* ordered Ga0.5Al0.5P (space group Pmn2_1, no. 31), (001) in-plane biaxial strain of -1.5%: DFT-PBEsol (remark: without LO-TO splitting) highest Γ-point phonon frequency 453 cm-1